Computed values

formula & functional & remark & thermodynamic threshold energy at 0 K [eV] \\
\hline
gas-phase dissociative electron attachment e⁻ + SiH3(iPr) → SiH3⁻ + iPr & ωB97M-V//ωB97X-D3(BJ) & not checked against measurements & 2.01 \\
gas-phase dissociative ionization e⁻ + Pd(allyl)H → PdH⁺ + allyl + 2 e⁻ & B2GP-PLYP-D3(BJ)//ωB97X-D3(BJ) & not checked against measurements & 10.98 \\